Calculated properties

When a random alloy of CaV1.5Rh0.5O4 (space group P21/c) is calculated with r2SCAN+U, the E_f is -2.54 eV per atom. We ran r2SCAN+rVV10 on Hg3CdBr8 (space group R-3m) and found that its E_f is -0.65 eV per atom. We ran r²SCAN on D019 Ir3W and found that its E_f is -0.37 eV per atom. When a random alloy of Hf0.5Mn0.5B2 (space group P6/mmm) is calculated with r²SCAN, the E_f is -0.61 eV per atom. When Ba4Cu5FeO14Y2 (space group Cmmm) is calculated with r²SCAN, the E_f is -2.15 eV per atom. When HfHSeI (space group R3m) is calculated with r2SCAN+rVV10, the E_f is -1.07 eV per atom. When a random alloy of GaSb0.111P0.889 (space group F-43m) is calculated with r2SCAN+rVV10, the E_f is -0.46 eV per atom. When a random substitutional alloy of LuMn0.25V0.75O3 (space group Pnma) is calculated with r2SCAN+U, the E_f is -3.19 eV per atom. We ran r²SCAN on InAl2P3 (space group Cc) and found that its E_f is -0.62 eV per atom. When a random substitutional alloy of Co2MnGa0.5Sb0.5 (space group Fm-3m) is calculated with r²SCAN, the E_f is -0.20 eV per atom. We ran r²SCAN on tristrontium silicate (space group P4/ncc) and found that its E_f is -3.22 eV per atom. When BaNiSrZn (space group R3m) is calculated with r2SCAN+rVV10, the E_f is -0.10 eV per atom. When a random substitutional alloy of Ti0.375Zr0.625O2 (space group P21/c) is calculated with r²SCAN, the E_f is -3.54 eV per atom. When a random alloy of Bi2Fe2.5Al1.5O9 (space group Pbam) is calculated with r2SCAN+U, the E_f is -2.02 eV per atom. When a random substitutional alloy of Pd0.25Ge0.75S (space group Pnma) is calculated with r2SCAN+rVV10 (remark: The cell didn't keep the structure that is given, since its atoms moved up to 1.0 Å from their sites, so its values are those of a distorted form), the E_f is -0.22 eV per atom. When Cr2GaN MAX phase is calculated with r²SCAN, the E_f is -0.46 eV per atom.